Simulation summary

With r2SCAN+rVV10, we obtain for ordered In0.25Ga0.75Sb (P-43m) a bulk modulus B_0 of 53 GPa.
Calculations on BNb2 (I4/mcm) with r2SCAN+rVV10 yield a bulk modulus B_0 of 233 GPa.
Calculations on SrAu2O4 (I41/a) with r2SCAN+rVV10 yield a bulk modulus B_0 of 115 GPa.
Calculations on Bi4GeSe7 (P-3m1) with r2SCAN+rVV10 yield a bulk modulus B_0 of 36 GPa.
With r2SCAN+rVV10, we obtain for Ag8RuS8Sb7 (P1) a bulk modulus B_0 of 36 GPa.
Calculations on Ir3Si (I4/mcm) with r2SCAN yield a bulk modulus B_0 of 321 GPa.
Calculations on BeHgTe2 (I-42d) with r2SCAN yield a bulk modulus B_0 of 49 GPa.
With r2SCAN, we obtain for Na3O7Si2Y (P63) a bulk modulus B_0 of 76 GPa.
With r2SCAN+rVV10, we obtain for As2Cl9Cs2Rb (P-3m1) a bulk modulus B_0 of 18 GPa.
Calculations on BiCuPtS2 (Cmc21) with r2SCAN yield a bulk modulus B_0 of 97 GPa.
With LDA, we obtain for GeTi (Pnma) a bulk modulus B_0 of 148 GPa.
Calculations on BiTi3 (Cmcm) with PBEsol yield a bulk modulus B_0 of 117 GPa.
Calculations on HfTi4N6 (Cmcm) with r2SCAN yield a bulk modulus B_0 of 267 GPa.
With r2SCAN, we obtain for NSc3Zn3 (Fd-3m) a bulk modulus B_0 of 112 GPa.
With r2SCAN, we obtain for SrB2O4 (Pbcn) a bulk modulus B_0 of 76 GPa.
With r2SCAN+rVV10, we obtain for Ca2Pt2Sn (C2/c) a bulk modulus B_0 of 84 GPa.
Calculations on BeCu2GeSe4 (I-42m) with r2SCAN+rVV10 yield a bulk modulus B_0 of 75 GPa.
With r2SCAN+D4, we obtain for Bi2S2Se (R3m) a bulk modulus B_0 of 32 GPa.
With LDA, we obtain for Be3Ta (R-3m) a bulk modulus B_0 of 179 GPa.
Calculations on Cu3Au-type HfRh3 with r2SCAN yield a bulk modulus B_0 of 240 GPa.
With r2SCAN+rVV10, we obtain for CdGa2Hg4Te8 (I-4m2) a bulk modulus B_0 of 37 GPa.
With r2SCAN+rVV10, we obtain for BInTi3 (Pm-3m) a bulk modulus B_0 of 134 GPa.
Calculations on LuTe2Tl (R-3m) with r2SCAN yield a bulk modulus B_0 of 35 GPa.
With r2SCAN, we obtain for Ir2O9Ra3 (R-3c) a bulk modulus B_0 of 72 GPa.